## H-capped 4H-SiC(11-20), reaction AlCH3(g) + H* → AlH(CH3)* (insertion in a surface bond) at a surface Si atom, simulation box cross-sectional area: 1.07 nm2
RPBE//r²SCAN+rVV10 results
remark: not checked against measurements
E_ads before reaction (negative = bound): 0.07 eV
product energy relative to the isolated reactants: -0.60 eV

## H-terminated Ge(111) (one H per surface Ge atom), etch step (*Ge)SiH2(OH) + H2O(g) → *GeH + SiH2(OH)2(g) (H2O breaking the last Si-Ge back bond), simulation box with 1.25 nm² in-plane area
HSE06-D3(BJ)//r²SCAN+rVV10 with a CCSD(T) cluster correction results
remark: not checked against measurements
E_ads of the reactant (negative if bound): -0.33 eV
E(separated products) − E(separated reactants): -0.62 eV
E(adsorbed products) − E(separated reactants): -0.89 eV
energy required to desorb the volatile reaction product: 0.27 eV

## α-cristobalite SiO2(101) with 4.9 single silanols per nm², reaction O-B(NMe2)2* + H2O → O-B(NMe2)(OH)* + HNMe2 (co-reactant's ligand exchange; following O-H* + B(NMe2)3 → O-B(NMe2)2* + HNMe2; the grafted B is bonded to one O of the surface), 1.63 nm² cell
HSE06-D3(BJ)//r²SCAN+rVV10 with a ωB97M-V cluster correction results
remark: not checked against measurements
E_ads before reaction (negative = bound): -0.72 eV
E(separated products) − E(separated reactants): -0.25 eV
ΔE_rxn from separated reactants to products still adsorbed on the surface: -0.91 eV
energy cost of releasing the product molecule from the surface into the gas phase: 0.66 eV

## LiF(100) facet, ligand transfer F* + SiF2Cl2 → Cl* + SiF3Cl, which hands Cl to a top Li atom (originally bonded to 5 F), periodic surface cell, 1.18 nm² in area
RPBE//r²SCAN+rVV10 results
remark: not checked against measurements
reactant adsorption energy before reaction (negative means binding): 0.24 eV
E_rxn, isolated reactants to isolated products: -0.02 eV
reaction energy to the adsorbed products, referenced to the separated reactants, excluding desorption: 0.24 eV
reaction energy of the product desorption step: -0.26 eV

## bare Au(111), etch step CF4(g) → CF3 (on 1 Au) + F (on 3 Au) (CF4 breaking its C-F bond), 1.16 nm² cell
RPBE//r²SCAN+rVV10 results
remark: not checked against measurements
reactant adsorption energy before reaction (negative means binding): 0.17 eV
ΔE_rxn (separated reactants → product): 2.15 eV

## Si(100)(2×1) with two Br atoms per dimer (one on each Si), etch step (*Si)2(*SiBr)SiBr + F2(g) → (*Si)2SiBrF + *SiBrF (F2 breaking the Si-Si dimer bond), simulation box with 1.18 nm² in-plane area
r²SCAN+rVV10 results
remark: not checked against measurements
E_ads of the reactant (negative if bound): -0.18 eV
ΔE (separated reactants → product): -6.42 eV
net energy change from non-interacting reactants to product at the preferred site among those tested: -6.50 eV

## otherwise H-covered Ge(001) with a (2×1) reconstruction, reaction Si3H8(g) → Si2H5* + SiH3* (dissociative adsorption; Si2H5 goes to the Ge atom and SiH3 to the Sn atom) at the two atoms of one dimer (bare Ge and bare Sn), slab model with a 2.56 nm² lateral cell
HSE06-D3(BJ)//r²SCAN+rVV10 with a ωB97M-V cluster correction results
remark: not checked against measurements
reactant adsorption energy (negative if bound): -0.72 eV

## hydroxylated α-Al2O3(0001) surface (15.3 bridging OH nm⁻²), reaction O-H* + CoCp(CO)2 → O-Co(CO)2* + CpH (first ligand exchange), slab model with a 1.37 nm² lateral cell
HSE06-D3(BJ)//r²SCAN+rVV10 results
remark: not checked against measurements
reactant adsorption energy (negative if bound): -0.87 eV
reaction energy to the adsorbed product state, referenced to the separated reactants, before desorption: 1.85 eV

## hydroxylated bixbyite In2O3(111) with 3.4×10¹⁴ cm⁻² bridging OH groups, reaction O-Sn(tBu)(NMe2)2* + H2O → O-Sn(tBu)(NMe2)(OH)* + HNMe2 (co-reactant's ligand exchange; following O-H* + Sn(tBu)(NMe2)3 → O-Sn(tBu)(NMe2)2* + HNMe2; the grafted Sn is bonded to one O of the surface), slab model with a 1.78 nm² lateral cell
r²SCAN+rVV10 results
remark: not checked against measurements
reactant adsorption energy (negative if bound): -0.80 eV
energy of reaction between isolated reactants and isolated products: 0.11 eV
reaction energy ΔE, separated reactants → separated products, at the most favorable site found: -0.24 eV
reaction energy to the adsorbed product state, referenced to the separated reactants, before desorption: -0.28 eV
E_des (product): 0.39 eV

## β-Si3N4(0001) with 6.0 Cl and 6.0 NH per nm², etch step (*N)2(*NH)SiCl + HF(g) → (*N)(*NH)SiClF + *NH (HF breaking the Si-N back bond (to *N)), 1.50 nm² cell
HSE06-D3(BJ)//r²SCAN+rVV10 with a CCSD(T) cluster correction results
remark: not checked against measurements
E_ads of the reactant (negative if bound): -0.14 eV
ΔE (separated reactants → product): 0.21 eV

## fully H-terminated diamond(111) (1 ML, one H per top-layer C), etch step (*C)3CH + NF2(g) → (*C)3C• + NHF2(g) (NF2• taking H), simulation box with 0.88 nm² in-plane area
r²SCAN+rVV10 results
remark: not checked against measurements; a state is metallic, and so sensitive to the k-mesh
E_ads of the reactant (negative if bound): -0.15 eV

## RuO2(110) at zero adsorbate coverage, etch step CH3Cl(g) → CH3 (on 1 Ru) + Cl (on 1 Ru) (CH3Cl breaking its C-Cl bond), periodic surface cell, 1.18 nm² in area
RPBE//r²SCAN+rVV10 results
remark: not checked against measurements; its electronic state is in doubt; r2SCAN+rVV10's magnetism here may be an artefact
reactant adsorption energy before reaction (negative means binding): -0.15 eV
ΔE_rxn (separated reactants → product): 0.06 eV